{"formula": "CrWN2", "sg": "P-6m2", "case": "-1.5% biaxial strain in the (0001) plane", "xc": "PET-OMat-S (machine-learned potential)", "strain-induced change in total energy [meV/atom]": 7.840, "mean biaxial stress (tension positive) [GPa]": -8.825}
{"formula": "HfZr2NbO8", "sg": "I-4", "case": "-2% uniaxial strain along [001]", "xc": "DFT-PBE", "strain-induced change in total energy [meV/atom]": 3.957, "σ (uniaxial, tension positive) [GPa]": -5.249}
{"formula": "GaInPAs", "sg": "P3m1", "case": "+1.2% biaxial strain in the (0001) plane", "xc": "DFT-PBEsol", "strain-induced change in total energy [meV/atom]": 2.873, "mean biaxial stress (tension positive) [GPa]": 1.612}
{"formula": "PtPdNi2Si4", "sg": "Pm", "case": "-1% biaxial strain in the (001) plane", "xc": "MACE-MPA-0 (machine-learned potential)", "strain-induced change in total energy [meV/atom]": 1.965, "mean biaxial stress (tension positive) [GPa]": -2.342}
{"formula": "beta-sodium tetrathiophosphate", "case": "+3% uniaxial strain along [111]", "xc": "optB88-vdW", "strain-induced change in total energy [meV/atom]": -0.579, "σ (uniaxial, tension positive) [GPa]": -0.291}
{"formula": "ZrCl4 (zirconium chloride)", "sg": "P2/c", "case": "+0.75% biaxial strain in the (010) plane", "xc": "DFT (LDA)", "strain-induced change in total energy [meV/atom]": 0.321, "mean biaxial stress (tension positive) [GPa]": 0.271}
{"formula": "α-titanium", "sg": "P6_3/mmc", "case": "+2.4% biaxial strain in the (0001) plane, other dimensions held", "xc": "GFN1-xTB (tight binding)", "strain-induced change in total energy [meV/atom]": 26.99, "mean biaxial stress (tension positive) [GPa]": 7.673}
{"formula": "Sn3SiGe2", "sg": "Imm2", "case": "+2% biaxial strain in the (001) plane, other dimensions held", "xc": "DFT (LDA)", "strain-induced change in total energy [meV/atom]": 8.509, "mean biaxial stress (tension positive) [GPa]": 2.428}
{"formula": "CuCo2", "sg": "P-3m1", "case": "+2% biaxial strain in the (0001) plane, other dimensions held", "xc": "MACE-MPA-0 (machine-learned potential)", "strain-induced change in total energy [meV/atom]": 11.60, "mean biaxial stress (tension positive) [GPa]": 7.742}
{"formula": "Al2GaN3", "sg": "P3m1", "case": "+1% biaxial strain in the (0001) plane", "xc": "DFT-PBE", "strain-induced change in total energy [meV/atom]": 2.976, "mean biaxial stress (tension positive) [GPa]": 4.393}
{"formula": "Si2GeSn", "sg": "R3m", "case": "-1.5% uniaxial strain along [11-20], other dimensions held", "xc": "CHGNet 0.3.0 (machine-learned potential)", "remark": "doubtful: it relaxed to a cell whose proportions differ from the given one's by over 8%", "strain-induced change in total energy [meV/atom]": 1.064, "σ (uniaxial, tension positive) [GPa]": -0.962}
{"formula": "Pd2SrAs2", "sg": "I4/mmm", "case": "+2% biaxial strain in the (001) plane", "xc": "PET-OMat-S (machine-learned potential)", "strain-induced change in total energy [meV/atom]": 4.977, "mean biaxial stress (tension positive) [GPa]": 1.872}
{"formula": "Al10MoW", "sg": "P312", "case": "+2% biaxial strain in the (0001) plane, other dimensions held", "xc": "MACE-MPA-0 (machine-learned potential)", "strain-induced change in total energy [meV/atom]": 11.52, "mean biaxial stress (tension positive) [GPa]": 5.728}
{"formula": "GaTe (gallium monotelluride)", "case": "free-standing 2D crystal, +2.4% biaxial strain in its plane", "xc": "MACE-MPA-0 (machine-learned potential)", "strain-induced change in total energy [meV/atom]": 8.665, "avg. in-plane σ2D (tension > 0) [N/m]": 1.468}
{"formula": "Ti2SO", "sg": "Imm2", "case": "+2% uniaxial strain along [100]", "xc": "DFT-PBEsol", "strain-induced change in total energy [meV/atom]": 3.723, "σ (uniaxial, tension positive) [GPa]": 4.631}
{"formula": "beta-LiAl", "sg": "Fd-3m", "case": "+1.5% biaxial strain in the (001) plane", "xc": "SevenNet-l3i5 (machine-learned potential)", "strain-induced change in total energy [meV/atom]": 1.233, "mean biaxial stress (tension positive) [GPa]": 0.823}